With r²SCAN with HSE06 band edges, we obtain for antisite scandium on the potassium sublattice in KScO2 in R-3m a PL band width W(300 K) for hole capture by the +1 state of 0.74 eV.

Calculations on Sb on Ge's site in Ag2MgGeS4 in I-4 with r²SCAN with HSE06 band edges yield a PL band width W(300 K) for hole capture by the 0 state of 0.35 eV.